First-principles data

When an ordered monolayer of the carboxylic acid C5H10O2 (R-COOH → RCOO* + ½ H2, R = butyl) on clean copper (110) surface (areal density 5.58 nm⁻², 1-molecule supercell) is calculated with optB88-vdW on rev-vdW-DF2 geometries (remark: this kind of calculation missed its lab check; such changes were mostly too negative; noisy by about 0.05 eV; a thicker slab binds a little more weakly), the work function shift ΔΦ on coating is -0.15 eV.

When an ordered monolayer of the phosphonic acid C7H9O3P (R-PO(OH)2 → RPO3H* + ½ H2, R = benzyl) on clean ruthenium (0001) surface (areal density 4.54 nm⁻², 2-molecule supercell) is calculated with optB88-vdW on rev-vdW-DF2 geometries (remark: this kind of calculation missed its lab check; such changes were mostly too negative; noisy by about 0.05 eV), the work function shift ΔΦ on coating is -2.41 eV.

When an ordered monolayer of the phosphonic acid C12H24F3O3P (R-PO(OH)2 → RPO3H* + H*, R = 12,12,12-trifluorododecyl, H* on a surface anion) on clean rutile TiO<sub>2</sub>(110) (areal density 3.49 nm⁻², 2-molecule supercell) is calculated with BEEF-vdW on rev-vdW-DF2 geometries (remark: this kind of calculation missed its lab check; sensitive to the slab's thickness; such changes were mostly too negative; protons moved, so the layer isn't quite the equation's product), the work function change upon coating (vacuum level shift, no band bending) is -0.46 eV.

We ran BEEF-vdW on rev-vdW-DF2 geometries on an ordered monolayer of the thiol C11H24S (R-SH → RS* + ½ H2, R = undecyl) on clean iridium (111) surface (areal density 5.24 nm⁻², 1-molecule supercell) (remark: this kind of calculation missed its lab check; such changes were mostly too negative) and found that its work function shift ΔΦ on coating is -2.20 eV.

When an ordered monolayer of the carboxylic acid C13H10O2 (R-COOH → RCOO* + H*, R = biphenyl-4-yl, H* on a surface anion) on bare w-ZnO(10-10) (areal density 3.98 nm⁻², 2-molecule supercell) is calculated with r²SCAN+rVV10 on rev-vdW-DF2 geometries (remark: this kind of calculation missed its lab check; such changes were mostly too negative), the work function change upon coating (vacuum level shift, no band bending) is -1.24 eV.

When an ordered monolayer of the thiol C8H18S (R-SH → RS* + H*, R = octyl, H* on a surface anion) on bare RuO<sub>2</sub>(110) surface (areal density 5.1 nm⁻², 2-molecule supercell) is calculated with rev-vdW-DF2 (remark: this kind of calculation missed its lab check; r2SCAN+rVV10's magnetism here may be an artefact; such changes were mostly too negative; a packing that reacted further is lower, so the layer may not last; without spin, though the layer may be magnetic), the work function shift ΔΦ on coating is -2.16 eV.

When an ordered monolayer of the phosphonic acid C11H25O4P (R-PO(OH)2 → RPO3H* + ½ H2, R = 11-hydroxyundecyl) on bare RuAl(110) surface (areal density 3.99 nm⁻², 1-molecule supercell) is calculated with BEEF-vdW on rev-vdW-DF2 geometries (remark: this kind of calculation missed its lab check; r2SCAN+rVV10's magnetism here may be an artefact; such changes were mostly too negative), the work function shift ΔΦ on coating is -0.71 eV.

We ran BEEF-vdW on rev-vdW-DF2 geometries on an ordered monolayer of the carboxylic acid C9H18O2 (R-COOH → RCOO* + H*, R = octyl, H* on a surface anion) on bare m-ZrO<sub>2</sub>(001) surface (areal density 2.48 nm⁻², 2-molecule supercell) (remark: this kind of calculation missed its lab check; such changes were mostly too negative; the surface may rebuild to a lower form; includes a rearrangement of the surface) and found that its work function change upon coating (vacuum level shift, no band bending) is -1.35 eV.